First-principles data

At the r2SCAN meta-GGA level, a Zn atom (bonded to 4 O; 3.56 Å from the defect) at an O vacancy holding two H (charge +2; as one H on metal and a hydroxyl; the missing O was bonded to 2 Ga and 1 Zn; nearest metals Ga at 1.9 Å, Ga at 1.9 Å, Ga at 2.9 Å, Zn at 3.0 Å and Zn at 3.3 Å) in amorphous gallium-zinc oxide (1:2 Ga:Zn) (remark: not checked against measurements; a learned potential made the glass; without the cell's charged background, about 0.2 eV higher per unit of positive charge; with the core hole its sign may differ) shows an initial-state contribution to the Zn 1s binding energy shift from the average over Zn atoms in the defect-free film of 0.18 eV and a Zn 1s binding energy shift in the initial-state approximation, relative to the same atom without the defect of 0.17 eV.